Computed values

r²SCAN run on ordered InP0.25As0.25Sb0.5 [P3m1, no. 156] finished: lowest optical phonon at the zone centre (negative if imaginary) = 29.45 cm⁻¹
GGA-PBEsol run on Hf2N2O [Cmcm, no. 63], lattice fixed to that of Ti2N2O (remark: doubtful) finished: mean electron effective mass = 0.22 electron masses
WC run on TiTaSi2 (titanium tantalum silicide) [R-3m, no. 166], (0001)-plane biaxial strain: +2% finished: density of states within about 0.2 eV of the Fermi level = 0.613 states/eV per atom, mean Fermi velocity = 4.066 10⁵ m/s
PBE+D3(BJ) run on TiSnS2Se2 [P3m1, no. 156] finished: formation energy = -0.8 eV per atom